First-principles data

When LiNbO2 [P63/mmc] (+3% biaxial strain in the (0001) plane, other dimensions held) is calculated with GW (G0W0 from PBEsol), the calculated band gap Eg is 2.15 eV.